{"compound": "amorphous In-Zn-O with In:Zn = 1:5", "system": "Zn atom (neighbours O at 1.87, 1.89 and 1.89 Å; nearest metal Zn at 2.86 Å; 2.53 Å from the defect) at an O vacancy (charge +2; the missing O was bonded to 1 In and 3 Zn; nearest metals Zn at 2.4 Å, Zn at 2.5 Å, Zn at 2.7 Å, Zn at 3.1 Å and In at 3.1 Å)", "method": "HSE06 on r2SCAN geometries", "remark": "such values missed their lab check; a learned potential made the glass; includes a lasting rearrangement of the glass", "⁶⁷Zn quadrupole coupling C_Q (eQV_zz/h) [MHz]": 57.0, "EFG tensor asymmetry": 0.13}
{"compound": "an extra Rh atom in silicon-rich hydrogenated amorphous silicon nitride (SiN:H) with 13% H", "system": "Fermi level at mid-gap", "method": "r2SCAN", "remark": "not checked against measurements; the glass is a bond-switching model; no lower charge was tried", "thermodynamically stable charge state [e]": -1}
{"compound": "Si0.5Ge0.5(100)-(2×1) slab whose dimer atoms each carry one H", "system": "reaction Si-H* + ZrCp(NMe2)3 → Si-Zr(C5H5)(NMe2)2* + HNMe2 (ligand exchange on a hydrogen-ended surface), A = 1.22 nm² per surface cell", "method": "rev-vdW-DF2//r2SCAN+rVV10", "remark": "not checked against measurements; one random arrangement of the alloy", "E_ads before reaction (negative = bound) [eV]": -0.62, "reaction energy after desorption of the gaseous product, relative to the separated reactants [eV]": -0.25, "ΔE_rxn from the separated reactants to the adsorbed products, prior to desorption [eV]": -0.62, "energy required to desorb the gaseous product [eV]": 0.37}
{"compound": "product complex of the gas-phase reaction Hf(CH3)2Cp2 + SiCl(OSiH3)3 → Hf(CH3)2CpCl + Si(OSiH3)3(cyclo[CHCHCHCHCH])", "system": "singlet; second reactant: a molecular model of a chloride; surface modeled: silica", "method": "ωB97X-D3(BJ)", "entropy difference ΔS vs. free reactants (298 K, 1 bar) [J/(mol K)]": -180.2, "Hirshfeld partial charge summed over the first reactant's atoms [e]": 0.21}
{"compound": "cobalt disilicide (CoSi2)", "space_group": "Fm-3m, No. 225", "system": "added Sn atom, in a Si site, the original Si pushed off it", "method": "r2SCAN", "remark": "not checked against measurements; a lower pair with a displaced host atom isn't counted", "ΔEf relative to the most stable Sn site (Co-rich limit set by E_f = 0 for a native defect) [eV]": 1.76, "ΔEf relative to the most stable Sn site (Si-rich limit set by E_f = 0 for a native defect) [eV]": 1.29, "formation energy relative to the most stable Sn site, at the midpoint of the chemical potential range [eV]": 1.52}
{"compound": "amorphous In-Ga-O with In:Ga = 2:1", "system": "O atom (bonded to 3 In; 2.56 Å from the defect) at an O vacancy holding one H (charge +1; as H on metal; the missing O was bonded to 4 In; nearest metals In at 2.0 Å, In at 2.2 Å, In at 2.3 Å, In at 2.6 Å and In at 3.6 Å)", "method": "HSE06 on r2SCAN geometries", "remark": "such values missed their lab check; a learned potential made the glass", "electric quadrupole coupling constant C_Q of the O-17 nucleus [MHz]": 5.82}
{"compound": "perovskite SrZrO3 with 1 Al for Zr and 1 Nb for Zr in 8 formula units", "system": "lowest arrangement found, stress-free, space group P-1, pseudocubic axes a ≤ b ≤ c, single domain at 0 K and fixed strain", "method": "PBEsol", "remark": "the same calculation in r2SCAN+rVV10 missed its lab check", "static relative permittivity εr (lowest principal value)": 37.2, "intermediate principal static relative permittivity": 38.7, "static relative permittivity εr (maximum principal value)": 89.7}
{"compound": "adsorbed SiBr2 on the Mo–Si-terminated t-MoSi2(110) surface (t = tetragonal)", "method": "detailed balance with unit sticking on optB88-vdW//rev-vdW-DF2", "remark": "the same calculation in rev-vdW-DF2 missed its lab check on binding energies; some starts fell apart, so it may be short-lived", "log₁₀ of the desorption rate coefficient in s⁻¹ at 200 °C": -14.0, "log₁₀ of the desorption rate coefficient in s⁻¹ at 300 °C": -8.6, "log₁₀ of the desorption rate coefficient in s⁻¹ at 400 °C": -4.9}
{"compound": "h-BN", "space_group": "P63/mmc", "system": "C on B's site next to N on B's site, at the measured lattice, charge -1, C1 symmetry", "method": "RPBE", "remark": "the structure may be metastable in r2SCAN", "shortest C–N bond length at the defect [Å]": 1.296, "⟨d(N–N)⟩ over 2 N neighbors of the defect N [Å]": 1.450}
{"compound": "H/Si(110) at a coverage of one H on every top-layer Si atom", "system": "etch step (*Si)Si(OH)3 + H2O(g) → *SiH + Si(OH)4(g) (H2O breaking the last Si-Si back bond; once the site has reacted with 2 H2O), simulation cell of 1.25 nm²", "method": "HSE06-D3(BJ)//r2SCAN+rVV10", "remark": "not checked against measurements", "adsorption energy E_ads before reaction (negative = exothermic) [eV]": -0.47}
{"compound": "MIM structure with a monoclinic HfO2(001) dielectric and TiN(111) electrodes", "system": "Ti atom (bonded to 4 N at 2.05 to 2.11 Å and 1 O at 2.23 Å; bonded to the added N; in the electrode's outer plane) at interstitial N (1.4 Å outside the electrode's outer plane) in a stack", "method": "r2SCAN ΔSCF", "remark": "atoms' shifts narrowly missed their lab check; one small model of the interface", "Ti 2p binding energy shift with respect to the same atom without the defect [eV]": 0.11}
{"compound": "interstitial O atom in the vicinity of the a-HfO2/a-SiO2 interface", "system": "site in a-HfO2 at 6.0 Å from interface no. 1, bound to 2 O in the +2 state and to 3 Hf in the -2 state, Fermi energy at the a-HfO2 valence band edge, vs. O2 molecules", "method": "HSE06", "remark": "one site in one model; includes a wider rearrangement of the stack; the defect moves or rebonds away from this site; not converged with the cell's size; its depth differs with its charge; not checked against measurements", "defect formation energy in charge state -1 [eV]": 2.68, "defect formation energy in charge state -2 [eV]": 3.86}
{"compound": "amorphous In-Ga-O with In:Ga = 1:2", "system": "O atom (bonded to 1 In and 2 Ga; 2.67 Å from the defect) at an O vacancy with one H 2.3 Å away (charge -1; as H on metal; the missing O was bonded to 1 In and 3 Ga; the metals nearest to the vacant site are Ga at 1.6 Å, Ga at 1.7 Å, Ga at 2.3 Å, In at 2.7 Å and Ga at 3.3 Å)", "method": "LAK on r2SCAN geometries", "remark": "such values missed their lab check; a learned potential made the glass; metals trap two of the electrons, and in HSE06 such forms are almost never as stable as charge +1; the sign means little, as η is near 1", "electric quadrupole coupling constant C_Q of the O-17 nucleus [MHz]": -4.58}
{"compound": "beta-gallia", "system": "(Li_{Ga} + Zr_{Ga}) complex, charge 0, spin 1/2, on the Ga site with 4 O at a mean 1.84 Å and the Ga site with 6 O at a mean 2.00 Å, about C1 symmetry, nucleus: Ga with 4 O at 1.81 to 1.89 Å, 1.89 Å from the atom with the most spin", "method": "HSE06", "⁶⁹Ga quadrupolar coupling constant CQ [MHz]": -24.0, "asymmetry parameter of the electric-field-gradient (EFG) tensor": 0.77, "net spin within the atom's Voronoi cell [electrons]": -0.006, "s-orbital spin population in the atom's PAW sphere [electrons]": -0.005, "p-orbital spin population in the atom's PAW sphere [electrons]": -0.010, "atomic d spin population ρd (PAW sphere) [electrons]": 0.005}
{"compound": "amorphous In-Ga-O with In:Ga = 1:5", "system": "O atom (neighbours Ga at 1.96 Å (which has 4 O), Ga at 1.98 Å (5 O), Ga at 2.07 Å (6 O), In at 2.28 Å (5 O); 2.75 Å from the defect) at an O vacancy holding one H (charge 0; as H on metal; the missing O was bonded to 3 Ga; nearest metals Ga at 1.8 Å, Ga at 2.1 Å, Ga at 2.1 Å, In at 3.2 Å and Ga at 3.4 Å)", "method": "HSE06 on r2SCAN geometries", "remark": "a learned potential made the glass; it may ionize in a larger cell; this form is never the stable one in HSE06", "s-orbital spin population in the atom's PAW sphere [electrons]": 0.006, "p-orbital spin population in the atom's PAW sphere [electrons]": 0.033}
{"compound": "O(2×2)/Ru(0001) surface with hcp-site O at 1/4 ML coverage", "system": "surface Ru atom (bonded to 9 Ru, and to N of the adsorbate; 1.2 Å below the adsorbate-free surface's top heavy atom) beside intact adsorbed (3-aminopropyl)triethoxysilane, adsorbed at a surface density of 0.57 × 10¹⁴ per cm²", "method": "RPBE ΔSCF on r2SCAN+rVV10 geometries", "remark": "its lab check passed, but had no case like this", "Ru 3d5/2 binding energy (referenced to the Fermi level, calibrated to one measured line) [eV]": 279.71, "Ru 3d5/2 BE shift from the substrate signal [eV]": -0.29}